Simulation summary

- AlZr$_{3}$C$_{2}$ MAX phase (P6$_{3}$/mmc), dilute Cu dopant: r²SCAN (remark: it replaces Al) heat of solution ΔH$_{sol}$ at the solubility limit 1.16 eV, solute misfit volume -1.7 Å³ per solute atom
- ThSi2-type YSi2 (I41/amd), dilute Ga solute: r²SCAN (remark: it replaces Si) heat of solution ΔH$_{sol}$ at the solubility limit -0.14 eV, solute misfit volume 1.8 Å³ per solute atom, vacancy–solute binding energy at the most strongly binding neighbor site -0.01 eV
- CuTiGe (Pnma), dilute Rh dopant: r²SCAN (remark: it replaces Cu) heat of solution ΔH$_{sol}$ at the solubility limit -0.02 eV, solute misfit volume 2.5 Å³ per solute atom
- tetragonal RuSrO$_{3}$ (I4/mcm), dilute Y dopant: r²SCAN (remark: it replaces Ru) heat of solution ΔH$_{sol}$ at the solubility limit 0.58 eV, solute misfit volume 14.9 Å³ per solute atom
- Pt2Si (I4/mmm), dilute Ga solute: r²SCAN (remark: it replaces Si) heat of solution ΔH$_{sol}$ at the solubility limit -0.02 eV, solute misfit volume 2.7 Å³ per solute atom
- Hf$_{2}$C (Fd$\bar{3}$m), dilute Bi dopant: r²SCAN (remark: it replaces Hf) heat of solution ΔH$_{sol}$ at the solubility limit 4.69 eV, solute misfit volume 5.6 Å³ per solute atom
- AuCu3-type Tl$_{3}$Y, dilute Al dopant: r²SCAN (remark: it replaces Tl) heat of solution ΔH$_{sol}$ at the solubility limit 0.53 eV, solute misfit volume -8.9 Å³ per solute atom
- Sn$_{2}$Zr (Fddd), dilute Mn dopant: r²SCAN (remark: it replaces Sn) heat of solution ΔH$_{sol}$ at the solubility limit 0.91 eV, solute misfit volume -2.7 Å³ per solute atom, impurity magnetic moment 4.2 Bohr magnetons
- Ti$_{2}$Ge$_{3}$Si (Pmma), dilute Ta dopant: r²SCAN (remark: it replaces Ti) heat of solution ΔH$_{sol}$ at the solubility limit 0.61 eV, solute misfit volume 1.4 Å³ per solute atom
- η2-AlCu, dilute Ca dopant: r²SCAN (remark: it replaces Al) heat of solution ΔH$_{sol}$ at the solubility limit 2.13 eV, solute misfit volume 13.8 Å³ per solute atom
- AlTi3N4 (Pm-3m), dilute Si solute: r²SCAN (remark: it replaces Ti) heat of solution ΔH$_{sol}$ at the solubility limit 1.73 eV, solute misfit volume -3.2 Å³ per solute atom
- Ni3In (P63/mmc), dilute Cu solute: r²SCAN (remark: it replaces Ni) heat of solution ΔH$_{sol}$ at the solubility limit 0.02 eV, solute misfit volume 0.9 Å³ per solute atom
- orthorhombic CoSe$_{2}$, dilute Al dopant: r²SCAN (remark: it replaces Co) heat of solution ΔH$_{sol}$ at the solubility limit 0.98 eV, solute misfit volume 12.4 Å³ per solute atom
- D03 W$_{3}$Ta, dilute Al dopant: r²SCAN (remark: it replaces W) heat of solution ΔH$_{sol}$ at the solubility limit 0.84 eV, solute misfit volume -0.3 Å³ per solute atom
- Ti3NbN4 (Pm-3m), dilute Au solute: r²SCAN (remark: it replaces N) heat of solution ΔH$_{sol}$ at the solubility limit 4.87 eV, solute misfit volume 15.6 Å³ per solute atom
- W5Si3-type Cr$_{5}$Si$_{3}$, dilute As dopant: r²SCAN (remark: it replaces Si) heat of solution ΔH$_{sol}$ at the solubility limit 0.84 eV, solute misfit volume 3.9 Å³ per solute atom
- AlTi$_{3}$ (Pmmn), dilute Mn dopant: r²SCAN (remark: it replaces Ti) heat of solution ΔH$_{sol}$ at the solubility limit 0.48 eV, solute misfit volume -3.6 Å³ per solute atom, impurity magnetic moment 3.5 Bohr magnetons
- Ir$_{2}$La$_{5}$ (C2/c), dilute Cu dopant: r²SCAN (remark: it replaces Ir) heat of solution ΔH$_{sol}$ at the solubility limit 0.03 eV, solute misfit volume 1.3 Å³ per solute atom
- delta-WN (P-6m2), dilute P solute: r²SCAN (remark: it replaces N) heat of solution ΔH$_{sol}$ at the solubility limit 1.01 eV, solute misfit volume 9.5 Å³ per solute atom
- MgAg2In (Fm-3m), dilute Si solute: r²SCAN (remark: it replaces In) heat of solution ΔH$_{sol}$ at the solubility limit 0.86 eV, solute misfit volume -7.7 Å³ per solute atom
- WTa (Fd$\bar{3}$m), dilute Rh dopant: r²SCAN (remark: it replaces W) heat of solution ΔH$_{sol}$ at the solubility limit 0.67 eV, solute misfit volume -2.3 Å³ per solute atom
- α-MoSi$_{2}$, dilute Ba dopant: r²SCAN (remark: it replaces Si) heat of solution ΔH$_{sol}$ at the solubility limit 7.14 eV, solute misfit volume 20.6 Å³ per solute atom
- CrB-type YGe (Cmcm), dilute As dopant: r²SCAN (remark: it replaces Ge) heat of solution ΔH$_{sol}$ at the solubility limit 1.07 eV, solute misfit volume 0.6 Å³ per solute atom
- Cu3Au-type Ni$_{3}$Mn, dilute Sn dopant: r²SCAN (remark: it replaces Mn) heat of solution ΔH$_{sol}$ at the solubility limit 0.21 eV, solute misfit volume 5.8 Å³ per solute atom